DFT results

We ran DFT (PBEsol) on Nb<sub>8</sub>Mo<sub>6</sub>FeNi (No. 69) and found that its mean distance from Ni to its 8 nearest neighbours is 2.718 Å.
We ran DFT (r2SCAN) on Mn2Fe10Pt2CoNi (Imm2) and found that its mean distance from Ni to its 8 nearest neighbours is 2.472 Å.
When Hf<sub>4</sub>Pt<sub>2</sub>NiPdGe<sub>4</sub> (No. 8) is calculated with hybrid DFT (HSE06), the mean distance from Ni to its 8 nearest neighbours is 2.555 Å and the mean distance from Pd to its 8 nearest neighbours is 2.630 Å.
We ran DFT (r2SCAN) on Co2Ni3Al5 (C2/m) and found that its mean distance from Ni to its 8 nearest neighbours is 2.469 Å.